Computed values

* H_O (one H on an O site) in amorphous In-Ga-Zn oxide with In:Ga:Zn = 3:1:2: HISS (remark: a learned potential made the glass; not checked against measurements; leaves out levels buried in the valence band; some of its traps are shallow in r2SCAN, and may ionise in a larger cell) site-to-site standard deviation of the filled Kohn-Sham defect level, q = -1 0.48 eV
* interstitial hydrogen in amorphous indium gallium zinc oxide (In:Ga:Zn = 1:2:1): r2SCAN (remark: a learned potential made the glass; not checked against measurements; leaves out levels buried in the valence band; some of its traps are shallow in r2SCAN, and may ionise in a larger cell) standard deviation over sites of the filled Kohn-Sham defect level (charge -1, as a hydroxyl beside two trapped electrons) 0.42 eV
* H at an interstitial site in amorphous In-Zn oxide (In:Zn = 1:1 at. ratio): DD-PBE0 (remark: a learned potential made the glass; not checked against measurements; leaves out levels buried in the valence band; some of its traps are shallow in r2SCAN, and may ionise in a larger cell) standard deviation over sites of the filled Kohn-Sham defect level (charge -1, as a hydroxyl beside two trapped electrons) 0.40 eV
* interstitial hydrogen in amorphous indium gallium zinc oxide (In:Ga:Zn = 4:1:1): HSE06 (relaxed in HSE06) (remark: a learned potential made the glass; not checked against measurements; leaves out levels buried in the valence band; some of its traps are shallow in r2SCAN, and may ionise in a larger cell) standard deviation over sites of the filled Kohn-Sham defect level (charge -1, as a hydroxyl beside two trapped electrons) 0.35 eV
* oxygen vacancy (V_O) in amorphous indium gallium zinc oxide with In:Ga:Zn = 10:1:1: HISS (remark: a learned potential made the glass; leaves out levels buried in the valence band; some of its traps are shallow in r2SCAN, and may ionise in a larger cell) site-to-site standard deviation of the filled Kohn-Sham defect level, q = 0 0.55 eV
* interstitial hydrogen in amorphous indium gallium zinc oxide (In:Ga:Zn = 1:3:2): HSE06 (remark: a learned potential made the glass; not checked against measurements; leaves out levels buried in the valence band; some of its traps are shallow in r2SCAN, and may ionise in a larger cell) standard deviation over sites of the filled Kohn-Sham defect level (charge -1, as a hydroxyl beside two trapped electrons) 0.48 eV
* oxygen vacancy in low-density amorphous InGaZnO₄ (5.24 g/cm³): r2SCAN (remark: a learned potential made the glass; probably too shallow; leaves out levels buried in the valence band) site-to-site standard deviation of the filled Kohn-Sham defect level, q = 0 0.21 eV
* oxygen vacancy (V_O) in amorphous indium gallium oxide with In:Ga = 1:5: HISS (remark: a learned potential made the glass; leaves out levels buried in the valence band) site-to-site standard deviation of the filled Kohn-Sham defect level, q = 0 0.49 eV
* oxygen vacancy (V_O) in amorphous indium gallium zinc oxide with In:Ga:Zn = 5:1:3: HISS (remark: a learned potential made the glass; leaves out levels buried in the valence band; some of its traps are shallow in r2SCAN, and may ionise in a larger cell) site-to-site standard deviation of the filled Kohn-Sham defect level, q = 0 0.45 eV
* interstitial H in amorphous In-Ga-Zn oxide (In:Ga:Zn = 4:2:3): r2SCAN (remark: a learned potential made the glass; not checked against measurements; leaves out levels buried in the valence band; some of its traps are shallow in r2SCAN, and may ionise in a larger cell) standard deviation over sites of the filled Kohn-Sham defect level (charge -1, as a hydroxyl beside two trapped electrons) 0.33 eV
* V_O containing one H in a-Ga₂O₃: DD-PBE0 (remark: a learned potential made the glass; not checked against measurements; leaves out levels buried in the valence band) site-to-site standard deviation of the filled Kohn-Sham defect level, q = -1 0.57 eV
* oxygen vacancy (V_O) in amorphous indium gallium zinc oxide with In:Ga:Zn = 1:1:4: r2SCAN (remark: a learned potential made the glass; probably too shallow; leaves out levels buried in the valence band; some of its traps are shallow in r2SCAN, and may ionise in a larger cell) site-to-site standard deviation of the filled Kohn-Sham defect level, q = 0 0.30 eV